DFT results

formula & symmetry & case & functional & result \\
\hline
rutile RuO$_2$ & - & - & r²SCAN & density of states within about 0.2 eV of the Fermi level 0.493 states/eV per atom \\
CeVO3 & Pm-3m & - & TPSS & density of states within about 0.2 eV of the Fermi level 1.582 states/eV per atom; spin polarisation near the Fermi level 90.56 % \\
CoPb & Pm$\bar{3}$m & - & GGA-PBEsol & density of states within about 0.2 eV of the Fermi level 0.748 states/eV per atom; mean Fermi velocity 3.855 10⁵ m/s; spin polarisation near the Fermi level -22.88 %; largest spin moment on one atom 1.011 μB \\
MoFeB2 & I41md & - & r²SCAN & density of states within about 0.2 eV of the Fermi level 0.379 states/eV per atom; spin polarisation near the Fermi level -16.14 %; largest spin moment on one atom 2.157 μB \\
CoAuGa3 & P3m1 & on the lattice of CoAuAl3 & DFT-LDA & density of states within about 0.2 eV of the Fermi level 0.251 states/eV per atom \\
Nb$_2$C & P$\bar{3}$m1 & - & GGA-PBE & density of states within about 0.2 eV of the Fermi level 0.464 states/eV per atom; mean Fermi velocity 3.010 10⁵ m/s \\
La2FeScO6 & P4/mmm & at 20 GPa & r²SCAN & density of states within about 0.2 eV of the Fermi level 0.316 states/eV per atom; spin polarisation near the Fermi level -78.49 %; largest spin moment on one atom 2.027 μB \\
ZnZr$_2$NiIn & Cmmm & P = 10 GPa & r²SCAN & density of states within about 0.2 eV of the Fermi level 0.508 states/eV per atom \\
ZrWS$_2$ & Pmm2 & under uniaxial strain of -1% in the [010] direction & rev-vdW-DF2 & density of states within about 0.2 eV of the Fermi level 0.521 states/eV per atom; mean Fermi velocity 4.800 10⁵ m/s; uniaxial stress, positive in tension -2.443 GPa \\
CaCu$_5$ & P6/mmm & under biaxial strain of +0.5% in the (0001) plane & r²SCAN & density of states within about 0.2 eV of the Fermi level 0.399 states/eV per atom; mean in-plane stress, positive in tension 0.558 GPa \\
Re$_2$AuGa & P4/mmm & - & revPBE & density of states within about 0.2 eV of the Fermi level 0.808 states/eV per atom; mean Fermi velocity 4.446 10⁵ m/s \\
SnPtTe$_4$ & P2/m & - & PBE+D3(BJ) & density of states within about 0.2 eV of the Fermi level 0.368 states/eV per atom \\
Sr$_2$NbTiO$_6$ & I4/m & - & PBEsol+U & density of states within about 0.2 eV of the Fermi level 0.216 states/eV per atom \\
RbLi4La & P6/mmm & -3% uniaxial strain along [0001], other dimensions held & GGA-PBE & density of states within about 0.2 eV of the Fermi level 0.875 states/eV per atom \\
ErNbMo4 & F-43m & +2% uniaxial strain along [110] & GGA-PBEsol & density of states within about 0.2 eV of the Fermi level 1.303 states/eV per atom; spin polarisation near the Fermi level -55.47 %; largest spin moment on one atom 2.684 μB; energy relative to the unstrained cell 2.805 meV/atom; uniaxial stress, positive in tension 2.732 GPa \\
ReSeTe & P$\bar{6}$m2 & - & PBE+D3(BJ) & density of states within about 0.2 eV of the Fermi level 0.874 states/eV per atom; spin polarisation near the Fermi level 11.35 %; largest spin moment on one atom 0.463 μB \\